Computed values

* diamond cubic Si, Ti_i defect, charge +2, spin 1, about C3v symmetry, nucleus: Si with 4 Si at 2.34 to 2.42 Å and 1 Ti at 2.51 Å, 2.51 Å from the atom with the most spin: DD-PBE0 on HSE06 geometries (remark: the isotropic part lacks core polarization) ²⁹Si isotropic hyperfine coupling constant 5.72 MHz, A_dip(²⁹Si) (A∥ = A_iso + 2A_dip) 0.54 MHz
* clean (001) face of TiSi2 in the C54 structure, C atom (bonded to 2 O and C, and to Si of the surface) of intact adsorbed acetic acid, surface coverage 0.64 nm⁻²: r2SCAN on r2SCAN+rVV10 geometries (remark: the thin slab distorts; the surface is metastable, as it has a lower form) ground-state partial charge on C from Bader analysis 0.37 e, QTAIM charge of C in the presence of the core hole, including the hole's charge -0.29 e, change in adsorbate Bader electron population from the ground state to the core-hole state (overestimates electron transfer) 0.48
* the gas-phase reaction BMe2(OtBu) → BMe2(OH) + Me2C=CH2: ωB97M-V//PBE0-D3(BJ) (remark: not checked against measurements) molar enthalpy of reaction, Δ_rH_m, at 298 K 51.0 kJ mol⁻¹, G(products) − G(reactants) at 298 K and 1 bar -3 kJ mol⁻¹, G(products) − G(reactants) at 500 K and 1 bar -39 kJ mol⁻¹, G(products) − G(reactants) at 700 K and 1 bar -74 kJ mol⁻¹
* Ti in place of one Al atom 5.8 Å below the Al-terminated RuAl(100) surface: rev-vdW-DF2 (remark: this method missed its lab check on pure metals) E_sub (Ti replacing Al, solid Ti and Al as references) -0.65 eV
* gaseous SbHBr, name: bromohydridoantimony: binary-encounter-Bethe (BEB) theory on Hartree-Fock orbitals with an ωB97M-V threshold (remark: not checked against measurements) k_ion (Maxwellian electrons, kBT = 2 eV) 5.2e-16 m³/s, k_ion (Maxwellian electrons, kBT = 3 eV) 3.5e-15 m³/s, k_ion (Maxwellian electrons, kBT = 5 eV) 1.9e-14 m³/s, k_ion (Maxwellian electrons, kBT = 10 eV) 8.3e-14 m³/s
* amorphous In-Ga-Zn oxide (In:Ga:Zn = 2:1:1), In atom (bonded to 5 O and 1 H; to 6 O without the defect; 2.09 Å from the defect) at an O vacancy holding two H (charge 0; as two H on metals; the missing O was bonded to 4 In; nearest metals In at 1.9 Å, In at 2.4 Å, In at 2.6 Å, In at 3.5 Å and In at 3.6 Å): r²SCAN (remark: such values missed their lab check, which had only other elements; a learned potential made the glass; includes a lasting rearrangement of the glass) ¹¹⁵In quadrupolar coupling constant C_Q -293 MHz, ηQ 0.77
* complex formation in water (C2H3O3⁻ + [Ga(H2O)6]³⁺ ⇌ [Ga(C2H3O3)(H2O)4]²⁺ + 2 H2O), ligand, in any protonation state: glycolate: ωB97M-V/SMD//B3LYP-D4 with 12 explicit outer waters (remark: this method missed its lab check; the method's mean absolute error on like measurements is 1.8 log units) log10 of the stability constant at 25 °C 7.7, standard Gibbs energy of reaction (ΔrG°) at 25 °C -43.9 kJ mol⁻¹
* elementary step SiClI2* → SiI2* + Cl* on the Ni-terminated (100) surface of δ-Ni2Si (axes b < a < c): rev-vdW-DF2 (remark: this method missed its lab check; a bond is so stretched that an adsorbate may be little more than its pieces; the barrier may be far too high, as the path may not begin at the reactant's lowest pose) reaction barrier measured from the adsorbed reactant 0.62 eV
* bare (0001) face of beta-Si3N4, surface N atom (bonded to 2 Si; 0.2 Å below the surface's top heavy atom; one of 9 alike): HSE06 ΔSCF on r2SCAN+rVV10 geometries (remark: its lab check passed, but had no case like this; the surface is metastable, as it has a lower form) binding energy Eb of the nitrogen 1s level with respect to the vacuum level on a scale anchored to one measured peak 401.75 eV, XPS chemical shift of N 1s from the substrate component -0.91 eV
* porous organosilicate glass (SiCOH) with two methyl groups to three Si (modelled as Si27C18O45H54), reaction Si-O + HCl → Si-Cl + H-O of one molecule with one Si-O bond, at one 1.63 Å bond picked for a low product, with the attacked Si bonded to 3 O and 1 C, and the leaving O to 2 Si at an angle of 151° to the bond, at the transition state: r2SCAN+rVV10 (remark: the glass is a bond-switching model) atoms-in-molecules (AIM) charge on the Si undergoing attack 3.05 e, net Bader charge on the departing O -1.52 e, partial charge (Bader) on the molecule's Cl -0.76 e, Bader charge of the transferred hydrogen 0.66 e
* the aqueous oxidation of the Si-Si bond of Si(SiH3)2(OH)-SiH3 (a cluster model of silicon) by H2O2, 3 further explicit waters, etchant at 1 mol/L, multistep oxidation: DLPNO-CCSD(T)/CBS//B3LYP-D4 plus ωB97M-V/SMD solvation (remark: this method missed its lab check; in ωB97M-V/SMD it lies below a neighboring minimum, so is no barrier from that side) activation free energy ΔG‡ from the isolated reactants to TS1 at 25 °C (H transfer with formation of the Si-O bond) 90.2 kJ mol⁻¹
* gas-phase reaction ZnMe(OiPr) → Zn(OiPr) + Me: a collision-limit estimate on r2SCAN-D4//PBE0-D3(BJ) (remark: not checked against measurements) common logarithm of an upper bound on the high-pressure-limit rate constant in s⁻¹ at 200 °C -14.6, common logarithm of an upper bound on the high-pressure-limit rate constant in s⁻¹ at 300 °C -8.9, common logarithm of an upper bound on the high-pressure-limit rate constant in s⁻¹ at 400 °C -4.9
* gaseous Ru(OAc)2, name: bis(acetato)ruthenium: ωB97M-V//ωB97X-D3(BJ) Ru 4d character of the added electron's orbital in the geometry-optimised anion 72 %, Ru 5s character of the added electron's orbital in the geometry-optimised anion 24 %, RMS radius of the excess-electron orbital in the relaxed anion 1.5 Å
* CH3CH(CH3)CH3* → CH3C(CH3)CH3* + H* on Ru(0001): harmonic transition-state theory on optB88-vdW//rev-vdW-DF2 (remark: the same calculation in rev-vdW-DF2 missed its lab check on barriers) log10 of the forward rate coefficient in s⁻¹ at 200 °C 4.3, log10 of the forward rate coefficient in s⁻¹ at 300 °C 5.7, log10 of the forward rate coefficient in s⁻¹ at 400 °C 6.7, common logarithm of the rate constant of the back reaction in s⁻¹ per site, at 300 °C and unit coverages 6.9, log10 of the reactive sticking probability at 300 °C -4.3
* an isolated pair of neutral Be and Kr atoms, lowest electronic state found, head-on collision, by centre-of-mass energy: scalar-relativistic r2SCAN (remark: not checked against measurements) minimum approach distance at an energy of 1 eV 2.221 Å, minimum approach distance at an energy of 3 eV 1.753 Å, minimum approach distance at an energy of 10 eV 1.374 Å, minimum approach distance at an energy of 30 eV 1.085 Å, minimum approach distance at an energy of 100 eV 0.772 Å, minimum approach distance at an energy of 300 eV 0.532 Å
* Si–N bond-breaking reaction between OH⁻ and a cluster mimicking silicon nitride (Si(NH2)3-NH2) under aqueous conditions, 3 additional explicit water molecules, 1 M etchant, associative mechanism: r2SCAN-D4/SMD//B3LYP-D4 (remark: this method missed its lab check; the change with temperature is unreliable; ωB97M-V's Si-N barriers are far below those from measured etch rates) common logarithm of the transition-state theory (TST) rate per bond per second in 1 molar etchant at 80 °C 1.3